Within DFT (PBEsol), Be (P6_3/mmc) (+2.4% uniaxial strain along [0001], other dimensions held) (remark: doubtful) is found to have a bulk resistivity at room temperature of 3.9 μΩ cm. In experiments on unstrained Be (P63/mmc), the resistivity is 4.2 μΩ cm (polycrystal, commercially pure grade, up to 1.5% BeO). Rh3Pt (P-6m2) was studied in DFT (PBEsol), where its bulk resistivity at room temperature equals 12.1 μΩ cm. Within r2SCAN meta-GGA, Ti2AlC MAX phase is found to have a bulk resistivity at room temperature of 11.1 μΩ cm. In experiments on it, the resistivity is 40 μΩ cm (ceramic). alpha-Hf (-2% biaxial strain in the (0001) plane) was studied in DFT (PBEsol), where its bulk resistivity at room temperature equals 31.8 μΩ cm. In experiments on unstrained Hf (hcp, P63/mmc), the resistivity is 35.1 μΩ cm (293 K). Within DFT (PBEsol), Ir (-1.5% biaxial strain in the (001) plane) is found to have a bulk resistivity at room temperature of 4.0 μΩ cm. As measured, unstrained Ir (Fm-3m) has a resistivity of 5.26 μΩ cm (298 K). TaTiC2 (P4/mmm) (1 + 1 superlattice) was studied in DFT (PBEsol), where its bulk resistivity at room temperature equals 13.6 μΩ cm. TaW2Mo (F-43m) was studied in DFT (PBEsol) (remark: doubtful), where its bulk resistivity at room temperature equals 4.6 μΩ cm. Within DFT (PBEsol), Ti2InGe (P6_3/mmc) is found to have a bulk resistivity at room temperature of 46.8 μΩ cm.